| Formula | Symmetry | System | Method | Remark | Result |
|---|---|---|---|---|---|
| Ta2Sn2S7Se | P3m1 | +3% shear strain between [11-20] and [1-100] | r2SCAN+rVV10 | - | electronic DOS in a window of about ±0.4 eV centered on the Fermi energy 0.301 states/eV per atom; strain energy per atom 3.307 meV/atom; shear stress σs 1.669 GPa |
| ZrNb2Mn | P4/mmm, #123 | uniaxial [110] strain of +4.5% | r2SCAN | doubtful | unit-cell parameter c 7.223 Å |
| ScSeF | Pmmn, #59 | - | rev-vdW-DF2 | - | average electron effective mass 3.47 m0 |
| Ba4CuAuBi2 | P4/mmm, #123 | - | HSE06 | - | calculated Eg 0.44 eV |